compound, symmetry, case, functional, remark, result
the gas-phase dissociation OF2⁺ → OF⁺ + F, -, -, ωB97M-V//ωB97X-D3(BJ), not checked against measurements, dissociation energy at 0 K 1.38 eV
orthorhombic HfO2, "Pca21, orthorhombic", "defect pair of the O self-interstitial and a H interstitial (O_i–H_i), charge 0, spin 1/2, about C1 symmetry, nucleus: Hf with 7 O at 2.09 to 2.21 Å, 3.6 Å from the atom with the most spin", r²SCAN on HSE06 geometries, this charge is never the stable one; the electron may be partly the host's own, net spin on the atom (in its Voronoi cell) 0.002 electrons
gas-phase dissociative electron attachment e⁻ + SnMe(NH2)3 → SnMe(NH2)2 + NH2⁻, -, -, ωB97M-V//ωB97X-D3(BJ), not checked against measurements, thermochemical threshold energy at 0 K 2.51 eV
Si(100)-(2×1) passivated with one H per dimer atom (two per dimer), -, "etch step (*Ge)(*Si)(*SiH)SiF + HF(g) + H2O(g) → (*Ge)(*Si)SiF2 + *SiH2 + H2O(g) (HF breaking the Si-Si dimer bond, with H2O as the proton's relay; Ge in place of one of the site's Si neighbours), 1.18 nm² supercell", r²SCAN+rVV10, -, lower bound on the transition state's imaginary frequency 375 cm-1
Mo3Ir, Pm-3n, r2SCAN structure, HSE06, the lattice has imaginary phonons at 295 K in one or more functionals, product ρλ of resistivity and mean free path (constant mean free path) 10.5 ×10⁻¹⁶ Ω m²
MgF2(110), -, "reaction Mg* + 2 F* + CH4(g) → Mg vacancy + MgF(CH3)(g) + HF(g) at a top Mg atom (originally bonded to 5 F), 1.58 nm² supercell", HSE06-D3(BJ)//r²SCAN+rVV10, r2SCAN+rVV10 missed its lab check on which materials etch, overall reaction energy per atom removed 7.86 eV
orthorhombic TiSi2, "Fddd, orthorhombic", "Cl bound to the Si vacancy, Cl coordination: 5 Ti + 9 Si", PBEsol on rescaled r²SCAN geometries, not checked against measurements, "binding energy of interstitial Cl to the vacancy (positive if they attract, without zero-point energy) 5.37 eV; binding energy of interstitial Cl to the vacancy (positive if they attract, with zero-point energy from r2SCAN) 5.37 eV"
monoclinic Ga2O3, -, "Na replacing Ga (Na_Ga), charge -1, spin 1/2, on the Ga site with 6 O at a mean 2.00 Å, about C1 symmetry, nucleus: Ga with 6 O at 1.94 to 2.05 Å, 2.05 Å from the atom with the most spin", HSE06, the isotropic part lacks core polarization, isotropic ⁶⁹Ga hyperfine coupling a -43.1 MHz; axial ⁶⁹Ga hyperfine coupling b (A∥ = a + 2b) -0.27 MHz
CH2CHCH2* on Co/Si-terminated CoSi2(110), -, supercell area of 1.21 nm², r²SCAN+rVV10//rev-vdW-DF2, "not checked against measurements; the surface itself rearranges; a forced packing, past saturation", "mean formation energy per adsorbate (8.2 per nm², against CH4(g) and H2(g)) 3.82 eV"
bare W(110), -, "reaction WCl5 → WCl5* (between the inhibitors) at a full inhibitor layer of butanethiol (bound by BuSH → C4H9* + S* + ½ H2; 2.7 per nm²), 1.48 nm² cell, gas at 10 Pa", transition-state theory on optB88-vdW//r²SCAN+rVV10, "not checked against measurements; from a constrained structure, not a true saddle; the adsorbed precursor is ionized, so this holds only at about one per cell; the inhibitors move aside, over an unknown barrier; the product can fall back, so it assumes a further step that takes 1 s; the top may be a constrained point on the way into the layer; with estimated vibrations", "log10 of the net rate per site in s⁻¹, ignoring competing reactions (250 °C) 4.1; log10 of the net rate per site in s⁻¹, ignoring competing reactions (400 °C) 2.2; log10 of the net rate per site in s⁻¹, ignoring competing reactions (550 °C) -0.7"
F on O's site in amorphous InGaZnO4 (cooled at 3 K/ps), -, -, HSE06 (relaxed in HSE06), "a learned potential made the glass; not checked against measurements; some sites trap no further electrons; some of its traps are shallow in r2SCAN, and may ionise in a larger cell", standard deviation over sites of the transition level (+1/-1) 0.24 eV
undercoordinated Si atom with three Si neighbours near the interface of a HfO2/SiO2 stack on Si(001), -, "0.6 Å into the Si from interface 4, the lower (001) face of Si against SiO2, total charge 0, reaction: Si• + HF → Si-F + H", r2SCAN, "one path at one site in one model; the released atom ends up bonded, not free; the reactants have a lower arrangement; not checked against measurements", forward barrier 1.32 eV; reaction energy (final less initial state) -0.04 eV
clean (111) surface of copper, -, "reaction [C5H9O2]* + HfCp(NMe2)3 → NMe2* + [C5H9O2]Hf(C5H5)(NMe2)2* (HfCp(NMe2)3 = (cyclopentadienyl)tris(dimethylamido)hafnium) at a full inhibitor layer of pivalic acid (bound by tBuCOOH → C5H9O2* + ½ H2; 3.4 per nm²), less one molecule per cell,, surface cell area 1.48 nm², p = 10 Pa", transition-state theory on r²SCAN+rVV10, not checked against measurements; a lower path may exist; with estimated vibrations, log10 of the prefactor of the reaction from the adsorbed state in s⁻¹ (250 °C) 12.7; log10 of the rate constant of the reaction from the adsorbed state in s⁻¹ (250 °C) -2.1
solid Y2(C4H14NSi2)6 (C4H14NSi2 has SMILES C[SiH](C)[N-][SiH](C)C), -, "crystal of discrete molecules packed in P-1, 2 f.u. in the primitive cell", rev-vdW-DF2, -, mean Y-N bond length 2.361 Å; mean bridged Y-Y distance 3.652 Å; shortest intermolecular H-H contact 2.18 Å; shortest intermolecular Si-H contact 3.18 Å; shortest intermolecular C-H contact 2.80 Å
"bare θ-TaN(0001), ending in Ta", -, surface Ta atom (bonded to 3 N; level with the surface's top heavy atom; one of 12 alike), PBEsol ΔSCF on r²SCAN+rVV10 geometries, "its lab check passed, but had no case like this; its calibration, in a metal, may not carry over", "core-level Ta 4f7/2 binding energy (from the Fermi level, calibrated to one measured line) 22.58 eV"
OH-terminated amorphous Al2O3 (7.2 OH nm⁻²), -, "reaction O-H* + MoO2Cl2 → O-MoO2Cl* + HCl at a full inhibitor layer of pyrrole (bound by pyrrole + OH* → C4H4N* + H2O; 2.7 per nm²), surface cell area 1.11 nm²", HSE06-D3(BJ)//r²SCAN+rVV10, not checked against measurements; one patch of a glass that a learned potential made; the slab has a lower form, transition-state energy (relative to the separated reactants) 0.10 eV; activation barrier (from the adsorbed state) 1.15 eV; reaction energy (from the separated reactants to the adsorbed products) -0.35 eV; reaction energy (from the separated reactants to the separated products) -0.04 eV
gas-phase reaction InMe2(acac) → InMe2 + acac, -, acac: acetylacetonato, a collision-limit estimate on PBE0-D3(BJ), not checked against measurements, log10 of an upper bound on the high-pressure rate constant in s⁻¹ (200 °C) -22.2; log10 of an upper bound on the high-pressure rate constant in s⁻¹ (300 °C) -14.7; log10 of an upper bound on the high-pressure rate constant in s⁻¹ (400 °C) -9.5
"Cl atom transfer from adsorbed SiCl3N(CH3)2 to the Si-terminated NbSi2(10-12) surface, leaving SiCl2N(CH3)2*", -, -, harmonic transition-state theory on RPBE//rev-vdW-DF2, "the reactant is unbound in this method, so this means little", log10 of the forward rate constant in s⁻¹ (200 °C) 1.9; log10 of the forward rate constant in s⁻¹ (300 °C) 3.6; log10 of the forward rate constant in s⁻¹ (400 °C) 4.8
bare NiAl(110), -, "C atom (bonded to 3 H and C; 3.7 Å above the adsorbate-free surface's top heavy atom) of intact adsorbed iPrOH, coverage 1.08 per nm²", RPBE ΔSCF on r²SCAN+rVV10 geometries, "its lab check passed, but had no case like this; the hole is probably overscreened in this small cell", "core-level C 1s binding energy (from the Fermi level, calibrated to one measured line) 285.55 eV"
β-Si3N4(0001) surface terminated with 6.0 NH2 and 6.0 NH per nm², -, "band of the scissor of NH2 bonded to Hf and Si (the lower in wavenumber of 2 such; 2 modes per cell) at the reacting site after the step N-H* + Hf(OMe)4 → N-Hf(OMe)3* + MeOH, 1.5 nm² surface cell", PBEsol, "not checked against measurements; the product may have lower forms; rough, from few k-points", "infrared intensity (per cell, summed over both in-plane directions) 15 km/mol"
MoC, P-6m2, "Al migration by the vacancy mechanism, on Mo's site, paired with a vacancy of Mo", optB86b-vdW on r²SCAN geometries, not checked against measurements, solute-vacancy binding energy (positive if they attract) 0.43 eV
adjacent O_B + H_ads pair in freestanding 1L h-BN, -, -, r²SCAN+rVV10 + spin-orbit coupling, the same atoms are lower as another defect; the conduction band edge is a weakly bound state; such values missed their lab check, transition level below conduction band (+1/0) 5.73 eV; transition level below conduction band (0/-1) 1.74 eV
gas-phase ion-pair formation e⁻ + Ir(C5Me5)(C2H4)2 → Ir(C2H4)2⁻ + C5Me5⁺ + e⁻, -, -, B2GP-PLYP-D3(BJ)//ωB97X-D3(BJ), not checked against measurements, thermochemical threshold energy at 0 K 10.07 eV
amorphous In-Ga-Zn oxide (In:Ga:Zn = 1:3:6), -, "Zn atom (neighbours O at 1.93, 2.04 and 2.08 Å; H at 1.82 Å; nearest metal Zn at 2.84 Å; 1.69 Å from the defect) at an O vacancy holding one H (charge 0; as H on metal; the missing O was bonded to 1 In, 1 Ga and 2 Zn; nearest metals Zn at 1.7 Å, Zn at 1.9 Å, Ga at 2.2 Å, In at 2.3 Å and Zn at 2.8 Å)", HSE06 on r²SCAN geometries, not checked against measurements; a learned potential made the glass; it may ionize in a larger cell; the isotropic part lacks core polarization; this form is never the stable one in HSE06, isotropic ⁶⁷Zn hyperfine coupling 158 MHz; principal ⁶⁷Zn hyperfine value (smallest in size) 150 MHz; principal ⁶⁷Zn hyperfine value (middle in size) 154 MHz; principal ⁶⁷Zn hyperfine value (largest in size) 170 MHz